Calculated properties

Within HSEsol, a pair made of a P-on-Si substitution and a Mg-on-Si substitution (P_Si–Mg_Si) in low quartz (SiO2) (in its lowest form at each charge) (remark: the supercell may bias an open shell's anisotropy; not checked against measurements) is found to have a strain derivative of the formation energy in charge state 0 under tensile biaxial strain in the (001) plane of -36 meV/%, a minimum ∂E_form/∂ε over orientations, uniaxial tension along [100] with lateral relaxation, charge state 0 of -44 meV/% and a strain derivative of the defect formation energy for uniaxial stress along [100] (tensile strain positive), charge state 0, maximum over defect orientations of 26 meV/%. Within DD-r²SCAN, a pair made of a Nb-on-Sn substitution and an Al-on-Sn substitution (Nb_Sn–Al_Sn) in cassiterite (SnO2) (in its lowest form at each charge) (remark: the supercell may bias an open shell's anisotropy; not checked against measurements) is found to have a slope of defect formation energy vs. (001) biaxial tensile strain, charge state +1, Fermi level at VBM of 92 meV/% and a rate of change of formation energy with axial tensile strain, stress applied along [100] only, charge +1, electron chemical potential at the valence band maximum of 18 meV/%. A Mn-on-Al substitution (Mn_Al) in rhombohedral perovskite AlLaO3 (in its lowest form at each charge) was studied in HSE06 (remark: rough, as the host's stress is far from linear; the supercell may bias an open shell's anisotropy; not checked against measurements), where its strain derivative of the formation energy in charge state 0 under tensile biaxial strain in the (001) plane equals -123 meV/%, its minimum ∂E_form/∂ε over orientations, uniaxial tension along [100] with lateral relaxation, charge state 0 equals -39 meV/% and its strain derivative of the defect formation energy for uniaxial stress along [100] (tensile strain positive), charge state 0, maximum over defect orientations equals -14 meV/%. A pair made of a Li-on-Mg substitution and a Li-on-Mg substitution (Li_Mg–Li_Mg) in MgO (in its lowest form at each charge) was studied in HSEsol (remark: the supercell may bias an open shell's anisotropy; not checked against measurements), where its minimum dE_f/dε over defect orientations for biaxial tensile strain in the (001) plane, charge state 0 equals -37 meV/%, its largest (most positive or least negative) strain derivative of the formation energy among defect orientations, (001) biaxial tension, q = 0 equals 3 meV/%, its minimum ∂E_form/∂ε over orientations, uniaxial tension along [110] with lateral relaxation, charge state 0 equals -73 meV/% and its strain derivative of the defect formation energy for uniaxial stress along [110] (tensile strain positive), charge state 0, maximum over defect orientations equals 38 meV/%. A pair made of an Y-on-Zr substitution and a La-on-Zr substitution (Y_Zr–La_Zr) in zircon (ZrSiO4) (in its lowest form at each charge) was studied in DD-r²SCAN (remark: the supercell may bias an open shell's anisotropy; not checked against measurements), where its strain derivative of the formation energy in charge state 0 under tensile biaxial strain in the (001) plane equals -441 meV/%, its minimum ∂E_form/∂ε over orientations, uniaxial tension along [100] with lateral relaxation, charge state 0 equals -210 meV/% and its strain derivative of the defect formation energy for uniaxial stress along [100] (tensile strain positive), charge state 0, maximum over defect orientations equals -210 meV/%. Within HSE06, Hf on Al's site next to Hf on Al's site in α-Al2O3 (R-3c) (in its lowest form at each charge) (remark: the supercell may bias an open shell's anisotropy; not checked against measurements) is found to have a slope of defect formation energy vs. (001) biaxial tensile strain, charge state +1, Fermi level at VBM of -557 meV/% and a rate of change of formation energy with axial tensile strain, stress applied along [100] only, charge +1, electron chemical potential at the valence band maximum of -195 meV/%. Within r²SCAN, N on O's site next to Sr on Hf's site in monoclinic HfO2 (P21/c) (in its lowest form at each charge) (remark: the supercell may bias an open shell's anisotropy; not checked against measurements) is found to have a slope of defect formation energy vs. (001) biaxial tensile strain, charge state +2, Fermi level at VBM of -199 meV/% and a rate of change of formation energy with axial tensile strain, stress applied along [100] only, charge +2, electron chemical potential at the valence band maximum of -29 meV/%. Within HSE06, a pair made of H in an interstitial position and a La-on-Hf substitution (H_i–La_Hf) in HfSiO4 (I41/amd) (in its lowest form at each charge) (remark: the supercell may bias an open shell's anisotropy; not checked against measurements) is found to have a slope of defect formation energy vs. (001) biaxial tensile strain, charge state +1, Fermi level at VBM of -311 meV/%, a dE_f/dε for uniaxial stress ∥ [100] (ε > 0 in tension, q = +1, E_F = E_VBM, min. over orientations) of -180 meV/% and a maximum strain derivative of the defect formation energy over orientations, uniaxial tension along [100], charge state +1, Fermi level at the VBM of -116 meV/%. Within HSE06, Ca on Y's site next to Hf on Y's site in cubic Y2O3 (Ia-3) (in its lowest form at each charge) (remark: the supercell may bias an open shell's anisotropy; not checked against measurements) is found to have a (dE_f/dε_∥)_min over orientations, (001) biaxial strain, tension positive, q = +1, E_F = E_VBM of 27 meV/%, a max. slope of formation energy vs. (001) biaxial tensile strain across orientational variants of the defect, q = +1, E_F = VBM of 52 meV/%, a dE_f/dε for uniaxial stress ∥ [110] (ε > 0 in tension, q = +1, E_F = E_VBM, min. over orientations) of -4 meV/% and a maximum strain derivative of the defect formation energy over orientations, uniaxial tension along [110], charge state +1, Fermi level at the VBM of 46 meV/%. A pair made of a Hf-on-La substitution and a F-on-O substitution (Hf_La–F_O) in A-La2O3 (in its lowest form at each charge) was studied in HSE06 (remark: the supercell may bias an open shell's anisotropy; not checked against measurements), where its slope of defect formation energy vs. (001) biaxial tensile strain, charge state -1, Fermi level at VBM equals -91 meV/%, its dE_f/dε for uniaxial stress ∥ [100] (ε > 0 in tension, q = -1, E_F = E_VBM, min. over orientations) equals -78 meV/% and its maximum strain derivative of the defect formation energy over orientations, uniaxial tension along [100], charge state -1, Fermi level at the VBM equals 31 meV/%.